Within r2SCAN ΔSCF on r2SCAN+rVV10 geometries, an F atom (bonded to Ta; F-Ta 1.83 Å) of intact adsorbed TaF5 on clean Si(100)-p(2×2) surface with asymmetric dimers (0.85 nm⁻² coverage) (remark: not checked against measurements; partly dissociated, with a bond stretched by over 18%; less sure, as electrons probably drifted into a level that the hole pulls down) is found to have a core-level F 1s binding-energy shift (relative to F bonded to Ta in gaseous TaF5, 1.88 Å from its heavy neighbour) of -1.06 eV and a final-state (screening) part of the F 1s shift (relative to F bonded to Ta in gaseous TaF5, 1.88 Å from its heavy neighbour) of -2.03 eV.
Within r2SCAN ΔSCF on r2SCAN+rVV10 geometries, an F atom (bonded to C; one of 3 alike) of intact adsorbed CF3COOH on amorphous HfO2 with 6.7 OH per nm² (coverage 0.84 per nm²) (remark: not checked against measurements; one small patch, and a learned potential made the glass; at best metastable, as a reacted form is lower; a bond of the surface opens) is found to have a core-level F 1s binding-energy shift (relative to F bonded to C in gaseous CF3COOH) of -2.01 eV, an initial-state part of the F 1s shift (relative to F bonded to C in gaseous CF3COOH) of -0.92 eV and a final-state (screening) part of the F 1s shift (relative to F bonded to C in gaseous CF3COOH) of -1.09 eV.
An F atom (in a molecule with no bond to the surface; bonded to Cl; accepting an H bond from O; one of 2 alike) of intact adsorbed ClF3 on amorphous SiO2 with 4.1 OH per nm² (coverage 0.69 per nm²) was studied in r2SCAN ΔSCF on r2SCAN+rVV10 geometries (remark: not checked against measurements; one small patch, and a learned potential made the glass; the surface is metastable, as it has a lower form), where its core-level F 1s binding-energy shift (relative to F bonded to Cl in gaseous ClF3, 1.71 Å from its heavy neighbour) equals -1.39 eV, its initial-state part of the F 1s shift (relative to F bonded to Cl in gaseous ClF3, 1.71 Å from its heavy neighbour) equals -0.16 eV and its final-state (screening) part of the F 1s shift (relative to F bonded to Cl in gaseous ClF3, 1.71 Å from its heavy neighbour) equals -1.23 eV.
Within PBEsol ΔSCF on r2SCAN+rVV10 geometries, an F atom (in F5W; bonded to W, and to Zn of the surface) of the adsorbed product of the step O-H* + WF6 → O-WF5* + HF on (0001) face of wurtzite-structure ZnO after hydroxylation, carrying 5.6 OH bridges per nm² (0.92 nm⁻² coverage) (remark: not checked against measurements; the slab has an unscreened polarization field; the product may have lower forms) is found to have a core-level F 1s binding-energy shift (relative to F bonded to W in gaseous WF6) of -5.70 eV.
An F atom (bonded to Al of the surface; F-surface Al 1.64 Å) of reacted MoF6 (split into F4Mo (on Al and O) and 2 × F (on Al)) on pristine (0001) facet of α-phase Al2O3 (0.73 nm⁻² coverage) was studied in r2SCAN ΔSCF on r2SCAN+rVV10 geometries (remark: not checked against measurements; other products may be lower), where its core-level F 1s binding-energy shift (relative to F bonded to Mo in gaseous MoF6) equals -3.70 eV, its initial-state part of the F 1s shift (relative to F bonded to Mo in gaseous MoF6) equals -4.03 eV and its final-state (screening) part of the F 1s shift (relative to F bonded to Mo in gaseous MoF6) equals 0.33 eV.
Within r2SCAN ΔSCF on r2SCAN+rVV10 geometries, an F atom (in a molecule with no bond to the surface; bonded to Cl; F-Cl 1.67 Å) of intact adsorbed ClF3 on Ru(0001)-(2×2) with 0.25 ML of O in hcp sites (0.99 nm⁻² coverage) (remark: not checked against measurements; partly dissociated, with a bond stretched by over 18%; at best metastable, as a reacted form is lower; a charge-transfer final state, so the main line may lie higher) is found to have a core-level F 1s binding-energy shift (relative to F bonded to Cl in gaseous ClF3, 1.71 Å from its heavy neighbour, after adding the adsorbate-free surface's work function) of -3.54 eV and a final-state (screening) part of the F 1s shift (relative to F bonded to Cl in gaseous ClF3, 1.71 Å from its heavy neighbour, after adding the adsorbate-free surface's work function) of -4.38 eV.
Within HSE06 ΔSCF on r2SCAN+rVV10 geometries, an F atom (in a molecule with no bond to the surface; bonded to H; donating an H bond to O) of intact adsorbed HF on clean amorphous InGaZnO4 surface (0.86 nm⁻² coverage) (remark: not checked against measurements; one small patch, and a learned potential made the glass; at best metastable, as a reacted form is lower) is found to have a core-level F 1s binding-energy shift (relative to F bonded to H in gaseous HF) of -3.59 eV.